Calculated properties

compound & system & theory & mean bond length around Zn [angstrom] \\
\hline
lithium- and boron-codoped wurtzite ZnO, with 8.33% and 8.33% of cation sites occupied, respectively & relaxed lattice parameters and positions (zero stress), one Zn$_{40}$Li$_{4}$B$_{4}$O$_{48}$ SQS, no configurational averaging & r2SCAN+rVV10 & 1.956 \\
tetragonal (P42/nmc) phase of ZrO$_{2}$ doped with Zn on 3.12% of cation sites, with 1.56% of the O sites vacant for charge compensation & epitaxially strained to the (111) plane of the polar phase at -2% biaxial strain, in its own lowest-energy orientation, single Zr$_{31}$ZnO$_{63}$ SQS & r2SCAN+rVV10 & 1.989 \\